We ran r²SCAN on B substituting for Si at the metastable form of the coincidence interface of Si-terminated NiSi2(111) with N-terminated TiN(111) (most stable site, one solute atom per 0.88 nm², matched at 7:12 surface cells, rotated by 10.9°, TiN strained by -2.8% and -2.8%) (remark: an idealized interface, with no sites tried inside the TiN; the clean interface may be only metastable) and found that its nearest N neighbor distance of the B solute is 1.49 angstrom, its nearest Ni neighbor distance of the B solute is 1.97 angstrom, its atoms-in-molecules (AIM) charge of the B solute atom is 1.43 e and its volume of the Voronoi polyhedron around the B solute is 9.2 Å3.